Computed values

WNi3 (I4/mmm) | r2SCAN meta-GGA (remark: without LO-TO splitting) | highest phonon wavenumber at q = 0 (without LO–TO splitting) 269 cm^-1
tetragonal In₂GaP₂Sb (I-4m2), under an applied pressure of 1 GPa | r2SCAN meta-GGA (remark: without LO-TO splitting) | highest phonon wavenumber at q = 0 (without LO–TO splitting) 323 cm^-1